Computed values

formula	space group	system	functional	remark	result
rhombohedral LaHCl2	R3m	-	PET-MAD-S 1.6+D3(BJ) (machine-learned potential)	-	lowest optical phonon at the zone centre (negative if imaginary) 143.1 cm⁻¹
rhombohedral Ti2PdTe3Se3	R3	-	HSE12	-	calculated band gap 0.49 eV
rhombohedral La2SeF2Cl2	R-3m	uniaxially strained by +1.2% along [1-100]	rVV10	-	lowest optical phonon at the zone centre (negative if imaginary) 54.20 cm⁻¹
Cu2InGaSe3S	Cm	-	hybrid DFT (HSE06)	-	calculated band gap 0.97 eV
rhombohedral MgCdZn2S4	R3m	-	DSH+SOC	-	calculated band gap 3.48 eV
tetragonal LiCuHgSnS4	I-4	-	DFT (r2SCAN)	without LO-TO splitting	top optical phonon 376 cm⁻¹
tetragonal MgZr2Zn	P4mm	-	HSEsol+SOC	-	volume 20.3 Å³ per atom
orthorhombic Sn5Ge2Pb3	Imm2	-	DFT (r2SCAN)	-	density of states within about 0.2 eV of the Fermi level 0.180 states/eV per atom
Ga5PAsSb3	Imm2	-	PBE0	-	calculated smallest direct gap 1.482 eV
Zr3ZnGa3Ge2	P-62m	-	rSCAN	-	calculated band gap 0.00 eV
L12 TiNi3	-	-	hybrid DFT (HSE06)	-	density of states within about 0.4 eV of the Fermi level 0.486 states/eV per atom
HfSiC2	Pmc21	-	hybrid DFT (HSE06)	-	calculated smallest direct gap 1.214 eV